Simulation summary

Compound & Case & Method & Remark & Result \\
\hline
amorphous In-Ga-Zn oxide (In:Ga:Zn = 1:1:4) & Zn atom (bonded to 4 O at 1.93 to 2.02 Å), defect-free, quenched sample 1 & r²SCAN & such values missed their lab check; a learned potential made the glass & ⁶⁷Zn quadrupolar coupling constant C_Q 21.4 MHz; electric field gradient asymmetry parameter 0.84 \\
amorphous InGaZnO$_4$ & Zn atom (bonded to 4 O; 3.79 Å from the defect) at an O vacancy holding one H (charge +1; as H on metal; the missing O was bonded to 2 Ga and 1 Zn; nearest metals Ga at 1.8 Å, Zn at 1.8 Å, Ga at 2.9 Å, Zn at 3.8 Å and Ga at 3.9 Å) & r²SCAN & such values missed their lab check; a learned potential made the glass & ⁶⁷Zn quadrupolar coupling constant C_Q -30.1 MHz; electric field gradient asymmetry parameter 0.79 \\
amorphous In-Zn oxide (In:Zn = 1:3) & Zn atom (bonded to 4 O; 3.08 Å from the defect) at an O vacancy holding one H (charge +1; as H on metal; the missing O was bonded to 3 In and 1 Zn; nearest metals Zn at 2.0 Å, In at 2.1 Å, In at 2.2 Å, In at 2.7 Å and Zn at 2.8 Å) & HSE06 on r2SCAN geometries & such values missed their lab check; a learned potential made the glass; the sign means little, as η is near 1 & ⁶⁷Zn quadrupolar coupling constant C_Q -14.7 MHz \\
a-InGaZnO (In:Ga:Zn = 5:1:3) & Zn atom (bonded to 4 O at 1.86 to 2.10 Å), defect-free, melt-quenched sample 4 & HSE06 on r2SCAN geometries & such values missed their lab check; a learned potential made the glass & ⁶⁷Zn quadrupolar coupling constant C_Q -29.5 MHz \\
a-InGaZnO (In:Ga:Zn = 1:3:6) & Zn atom (neighbours O at 1.91, 1.96 and 2.01 Å; H at 1.71 Å; nearest metal Zn at 2.89 Å; 1.71 Å from the defect) at interstitial H (charge -1; as H on metal; nearest metals Zn at 1.7 Å, In at 1.8 Å, In at 2.7 Å, Zn at 3.3 Å and In at 3.4 Å) & r²SCAN & such values missed their lab check; a learned potential made the glass; usually not the lowest form at this charge; the sign means little, as η is near 1 & ⁶⁷Zn quadrupolar coupling constant C_Q 19.6 MHz; electric field gradient asymmetry parameter 0.96 \\